Simulation summary

crystal; symmetry; system; functional; remark; static dielectric constant ε_0; measured
CsRbZn2P2; P-3m1; -; PBEsol; doubtful; 12.9; -
RbSiH2; C2; -1% biaxial strain in the (100) plane; PBEsol; -; 5.9; -
2H-zinc selenide; -; uniaxial strain ε = -0.5% along [11-20]; PBEsol; doubtful; 9.9; unstrained ZnSe (cubic, F-43m): static permittivity 9.1 (300 K)
Bi2AlGaO6; Cm; -; PBEsol; -; 53.0; -
Fr2SeS2; Cmc21; -; r²SCAN; -; 7.8; -
SrAgPO4; Cmcm; -; r²SCAN; -; 10.1; -
Ca3SbCl3; Pm-3m; -; PBEsol; -; 19.8; -
Ag2GaAlSe4; I-4; -; PBEsol; doubtful; 11.1; -
tetragonal strontium zirconate; -; -; r²SCAN; -; 44.8; SrZrO3 (perovskite, Pnma): static permittivity 30 (ceramic)
NaCl2; I4/mmm; -; PBEsol; -; 7.7; -
Cs2AgTaSe4; Fddd; +2% [010] uniaxial strain, lateral dimensions fixed; PBEsol; -; 7.7; -
Au3VS2Te2; Cmm2; -; PBEsol; doubtful; 12.8; -
Ba2ZnO2ClBr; I4mm; -; r²SCAN; -; 12.4; -
Al3P2As; P3m1; -; PBEsol; -; 10.9; -
AgZn2AlTe4; I-42m; -; r²SCAN; -; 10.3; -
Mg2CdZnTe4; Pmm2; -; r²SCAN; -; 8.9; -